Formula & Space group & Method & Result \\
\hline
In2Ga3As5 & #160 & PET-OMat-S+D3(BJ) (machine-learned potential) & V/N 25.2 Å³/atom \\
LuRu5 & P6/mmm & PBEsol & net spin moment 0.00 Bohr magnetons per atom \\